Computed values

Crystal & Space group & Case & Functional & Remark & Maximum directional hole effective mass (HSE06, without spin–orbit coupling) [m_0] \\
\hline
SrMgSbCl & R-3m & carriers: holes & hybrid DFT (HSE06) & or more & 50 \\